Calculated properties

crystal; case; functional; remark; result
the aqueous cleavage of the Si-Si bond of SiH(OH)-SiH2 in the ring SiH(OH)(SiH2)5 (a cluster model of amorphous silicon) by water; 3 further explicit waters, in pure water, an alternative to the lowest path found, associative path; ωB97M-V/SMD//B3LYP-D4; "this method missed its lab check; the vibrations don't confirm a saddle"; Gibbs energy barrier at 25 °C (largest rise from the reactants or any minimum reached first) 91.6 kJ/mol
metathesis reaction Hf(CH3O)4 + SiH2Cl2 → Hf(CH3O)3Cl + SiH2ClOCH3 in the gas phase; -; transition-state theory with Eckart tunneling on PBE0-D3(BJ)//ωB97X-D3(BJ); "not checked against measurements; overstated, as the saddle lies below the reactants"; "log10 of the rate constant in cm³ molecule⁻¹ s⁻¹ (100 °C, high-pressure limit) -12.5; log10 of the rate constant in cm³ molecule⁻¹ s⁻¹ (200 °C, high-pressure limit) -13.1; log10 of the rate constant in cm³ molecule⁻¹ s⁻¹ (300 °C, high-pressure limit) -13.4; log10 of the rate constant in cm³ molecule⁻¹ s⁻¹ (400 °C, high-pressure limit) -13.6"
formation of Ta(CH3OH)(CH3O)4N* from Ta(CH3O)5(NH)* on the N-terminated (10-11) facet of ε-phase TaN; -; harmonic transition-state theory on RPBE//rev-vdW-DF2; -; "log10 of the forward rate constant in s⁻¹ (200 °C) 2.5; log10 of the forward rate constant in s⁻¹ (300 °C) 4.4; log10 of the forward rate constant in s⁻¹ (400 °C) 5.7; log10 of the backward rate constant in s⁻¹ (300 °C) 10.5"
amorphous In-Ga-Zn oxide (In:Ga:Zn = 2:1:3); "metal with the most spin at an O vacancy holding one H (charge 0; with one electron trapped on metals)"; r2SCAN meta-GGA; "not checked against measurements; a learned potential made the glass; this method's Ga and In couplings were 30 to 70% too small in two measured radicals; the isotropic part lacks core polarization; such forms are almost never the stable ones; most sites may ionize in a larger cell; some sites aren't minima in HSE06; some sites have a separate and much higher structure than the next lower charge's"; "isotropic ¹¹⁵In hyperfine coupling (mean over 6 sites where that is In) 3223 MHz; isotropic ¹¹⁵In hyperfine coupling (lowest of 6 sites where that is In) 1632 MHz; isotropic ¹¹⁵In hyperfine coupling (highest of 6 sites where that is In) 5056 MHz; scatter (1σ) of the isotropic ¹¹⁵In hyperfine coupling (over 6 sites where that is In) 1347 MHz"